WSSe (space group P-6m2), ordered P-6m2 structure with 5% unlike-atom pairs / HSE06 (remark: doubtful: it includes the strain energy of another functional's geometry) / relative energy taking the P-6m2 atomic ordering with 30% unlike-species pairs as zero -1.606 meV/atom
NbSSe (space group P-6m2), ordered P-6m2 structure with 5% unlike-atom pairs / PBE (remark: doubtful: it includes the strain energy of another functional's geometry) / relative energy taking the P-6m2 atomic ordering with 30% unlike-species pairs as zero -3.239 meV/atom
Ga2TeSe (space group P3m1) / PBE+D3(BJ) / relative energy taking the P-6m2 atomic ordering with 30% unlike-species pairs as zero 0.199 meV/atom
NbSTe (space group P3m1), P3m1 order with 20% unlike pairs / PBE+D3(BJ) / relative energy taking the P-6m2 atomic ordering with 30% unlike-species pairs as zero -6.011 meV/atom
MoSSe (space group P-3m1), ordered P-3m1 structure with 25% unlike-atom pairs / LDA (remark: doubtful: it includes the strain energy of another functional's geometry) / relative energy taking the P-6m2 atomic ordering with 30% unlike-species pairs as zero -2.957 meV/atom
NbSeTe (space group P-6m2), ordered P-6m2 structure with 35% unlike-atom pairs / PBE+D3(BJ) / relative energy taking the P-6m2 atomic ordering with 30% unlike-species pairs as zero -1.137 meV/atom
VSeTe (space group P-3m1), ordered P-3m1 structure with 25% unlike-atom pairs / r²SCAN (remark: doubtful: it includes the strain energy of another functional's geometry) / relative energy taking the P-6m2 atomic ordering with 30% unlike-species pairs as zero -30.72 meV/atom